Task: estimate the DFT (r2SCAN) result for La6CuIn2 (space group P-62m) (remark: metallic, and in good metals electrons carry most of the heat).
Answer: bulk over shear modulus 2.11, longitudinal sound speed 3.00 km/s, transverse sound speed 1.61 km/s, mean sound speed 1.80 km/s, Debye temperature 169 K and minimum lattice thermal conductivity 0.34 W/(m K)

Q: What does DFT (r2SCAN) give for VAu3 (space group P4/mmm)?
A: The mean Bader basin volume (V) is 10.7 Å³ and the mean Bader basin volume (Au) is 18.9 Å³.

Task: estimate the r2SCAN+U result for Ca3Cr2Ti3O12 (space group Ia-3d).
Answer: quadrupole coupling size (Cr) 2.10 MHz, highest NQR line (Cr) 1.05 MHz, field gradient Vzz (Ti) -4.88 ×10²¹ V/m², field gradient's asymmetry (Ti) 0.00, quadrupole coupling size (Ti) 29.1 MHz and highest NQR line (Ti) 6.25 MHz

Q: What does DFT (r2SCAN) give for SrIrO4 (space group Pbcm)?
A: The bulk modulus is 133 GPa.

Task: estimate the r2SCAN+rVV10 result for C5H9N9O2S (space group P-1).
Answer: elastic constant (C45) -4.9 GPa, elastic constant (C46) -2.2 GPa and elastic constant (C56) -1.2 GPa

Task: estimate the DFT (r2SCAN) result for Sr2ZrPt4Sn3 (space group P-4m2).
Answer: states at the Fermi level per eV per atom of its element (Sr 4d) 0.44, states at the Fermi level per eV per atom of its element (Zr 4d) 1.30, states at the Fermi level per eV per atom of its element (Pt 5d) 0.25, states at the Fermi level per eV per atom of its element (Sn 5s) 0.031 and states at the Fermi level per eV per atom of its element (Sn 5p) 0.50

Q: What does DFT (r2SCAN) give for Na3PO2S2 (space group Pbca)?
A: The hole mass (along c) is 6.6 m_e, the hole mass (along a) is 9.3 m_e and the hole mass (along b) is 29 m_e.

Q: What does DFT (r2SCAN) give for PdAg6Au5 (space group Immm)?
A: The absorption of a small sphere in water (400 to 700 nm) is 32 μm²/μm³ and the absorption of a small sphere in water (700 to 1350 nm) is 1.8 μm²/μm³.

Task: estimate the DFT (r2SCAN) result for NbPd14Sb (space group P4/mmm).
Answer: electrons per atom (filled shells, Nb 4d) 3.8, band centre from the Fermi level (filled shells, Nb 4d) -3.32 eV, electrons per atom (filled shells, Pd 4d) 9.3, band centre from the Fermi level (filled shells, Pd 4d) -2.71 eV, electrons per atom (filled shells, Sb 5s) 1.5 and band centre from the Fermi level (filled shells, Sb 5s) -10.43 eV

Q: What does r2SCAN+U give for InCr(BF4)F2 (space group P1)?
A: The magnetisation is 0.32 T.

Task: estimate the DFT (r2SCAN) result for ZrV2Ga2 (space group I4/mmm).
Answer: density 6.77 g/cm³

Q: What does DFT (r2SCAN) give for Gd2Sc2Si2C (space group I4/mmm)?
A: The states at the Fermi level is 0.075 per eV per atom.

Q: What does r2SCAN+U give for Sr2UZrO6 (space group P21/c)?
A: The energy above hull is 27 meV/atom and the density is 6.65 g/cm³.

Q: What does DFT (r2SCAN) give for Sc11Rh4 (space group Fm-3m)?
A: The formation energy is -0.60 eV per atom.

Task: estimate the DFT (r2SCAN) result for TiMnFe2Ir2Al2 (space group C2).
Answer: bulk modulus 165 GPa

Task: estimate the r2SCAN+rVV10 result for EuIn2P2 (space group P63/mmc).
Answer: reflectance (450 nm) 43 %, reflectance (550 nm) 35 %, reflectance (633 nm) 31 % and reflectance (650 nm) 31 %

Task: estimate the r2SCAN + spin-orbit coupling result for Rb2ZnBiH (space group P21/m).
Answer: r2SCAN gap with the coupling 1.22 eV

Task: estimate the DFT (r2SCAN) result for SrAg2ZnIn (space group Imm2).
Answer: states at the Fermi level 0.40 per eV per atom

Task: estimate the DFT (r2SCAN) result for MgPt2Zn5 (space group Immm).
Answer: formation energy -0.40 eV per atom

Task: estimate the DFT (r2SCAN) result for Pd8InGa2 (space group Immm).
Answer: plasma frequency 4.92 eV, rms Fermi velocity 6.83 ×10⁵ m/s, resistivity times mean free path 14.7 ×10⁻¹⁶ Ω m², lowest plasma frequency 4.65 eV, highest plasma frequency 5.07 eV and resistivity times mean free path along best axis 13.6 ×10⁻¹⁶ Ω m²

Task: estimate the DFT (r2SCAN) result for Mo3Fe3C (space group Fd-3m).
Answer: plasma frequency 2.72 eV, rms Fermi velocity 2.09 ×10⁵ m/s, resistivity times mean free path 15.2 ×10⁻¹⁶ Ω m² and spin polarisation of current 1 %

Task: estimate the DFT (r2SCAN) result for YPt2CuGa (space group I-4m2).
Answer: resistivity times mean free path along worst axis 14.7 ×10⁻¹⁶ Ω m²

Task: estimate the DFT (r2SCAN) result for Ca5PdZn4 (space group P4/mmm).
Answer: formation energy -0.31 eV per atom

Q: What does r2SCAN+U give for CoPaO4 (space group P4/nbm)?
A: The nearest neighbours (Co–O) is 1.89 Å and the nearest neighbours (Pa–O) is 2.29 Å.